{"compound": "WS2 multilayer of 6 layers in the AbA BcB CaC BcB CaC BcB stacking order", "system": "sites lettered from the bottom, anions in capitals", "method": "optB86b-vdW", "remark": "not checked against measurements", "interlayer distance between the facing atomic planes of layers 1 and 2 from the bottom [Å]": 3.067, "interlayer distance between the facing atomic planes of layers 2 and 3 from the bottom [Å]": 3.065, "interlayer distance between the facing atomic planes of layers 3 and 4 from the bottom [Å]": 3.065, "interlayer distance between the facing atomic planes of layers 4 and 5 from the bottom [Å]": 3.066, "interlayer distance between the facing atomic planes of layers 5 and 6 from the bottom [Å]": 3.067}